Simulation summary

Calculations on Al2Ti5N3 (space group R-3m) with r2SCAN yield a bulk modulus B0 of 182 GPa.

With r2SCAN+rVV10, we obtain for K2(BF4)F2 (space group Cm) a bulk modulus B0 of 26 GPa.

With r2SCAN, we obtain for CaLa2SnO6 (space group R3) a bulk modulus B0 of 126 GPa.

Calculations on Sc3MgRu2 (space group P4/mmm) with r2SCAN yield a bulk modulus B0 of 85 GPa.

With r2SCAN, we obtain for La3V2N6 (space group I4/mmm) a bulk modulus B0 of 163 GPa.

Calculations on Sc9In3N2 (space group P-3m1) with r2SCAN+rVV10 yield a bulk modulus B0 of 93 GPa.

Calculations on Sr3Si2As4 (space group C2/c) with r2SCAN+rVV10 yield a bulk modulus B0 of 48 GPa.

With r2SCAN, we obtain for Sn3WO6 (space group C2/c) a bulk modulus B0 of 18 GPa.

Calculations on TiBe (space group Pm-3m) with r2SCAN yield a bulk modulus B0 of 130 GPa.

With r2SCAN+D4, we obtain for tetradymite-type Hf2PTe2 a bulk modulus B0 of 40 GPa.

With r2SCAN, we obtain for CaRh2Si2 (space group I4/mmm) a bulk modulus B0 of 131 GPa.

With r2SCAN, we obtain for Nb3B2 (space group P4/mbm) a bulk modulus B0 of 246 GPa.

With r2SCAN+rVV10, we obtain for Ti3V2Ge3 (space group P63/mcm) a bulk modulus B0 of 149 GPa.

Calculations on In6IrO12 (space group R-3) with r2SCAN+rVV10 yield a bulk modulus B0 of 175 GPa.

Calculations on Sr3SbAs2 (space group P-62m) with r2SCAN+rVV10 yield a bulk modulus B0 of 41 GPa.

With r2SCAN+rVV10, we obtain for Ge2P2S6 (space group R-3) a bulk modulus B0 of 26 GPa.